HNMe2 adsorbed on Ge(100)-(2×1), with one H on each dimer atom, coverage 0.78 per nm², intact by rev-vdW-DF2//r²SCAN+rVV10 (remark: not checked against measurements) => E_slab+ads − E_slab − E_ads,free -0.28 eV
gas-phase dissociative ionization e⁻ + ZrCpF2 → ZrF2 + Cp⁺ + 2 e⁻ by ωB97M-V//ωB97X-D3(BJ) (remark: not checked against measurements; a ground state's spin is unsure) => thermochemical threshold E_th(0 K) 13.01 eV
gas-phase reaction SiF3(OH) → SiF2(OH) + F by CCSD(T)//PBE0-D3(BJ) => bond-breaking enthalpy at 298 K 687.7 kJ mol⁻¹
As(SH)₂(g) dissociating to As(SH)(g) and SH(g) by CCSD(T)//ωB97X-D3(BJ) (remark: not checked against measurements) => BDE(0 K) 2.47 eV